Computed values

compound	system	functional	remark	shift of the electron barrier (doped less clean) [eV]
Zr in place of Ga at the interface of Pt(110) on β-Ga2O3(100)	0.94×10¹⁴ per cm²	DFT (r2SCAN)	an idealized interface; this method failed its lab check on Si and Ge	-0.03
O_As at the Au(001)/GaAs(001) interface	1.56 × 10¹⁴ atoms per square centimeter	hybrid DFT (HSE06)	a coarse k-mesh; an idealized interface; the same calculation in r2SCAN failed its lab check on Si and Ge	-0.28
Sb in place of Ge at the interface of NiGe(001) on Ge(001)	1.03×10¹⁴ per cm²	DFT (r2SCAN)	the Fermi level reaches a band edge; an idealized interface; this method failed its lab check	-0.01
Mg_Ga at the ErAs(001)/GaAs(001) interface with As termination	1.56 × 10¹⁴ atoms per square centimeter	DFT (r2SCAN)	the Fermi level reaches a band edge; an idealized interface; this method failed its lab check on Si and Ge	-0.01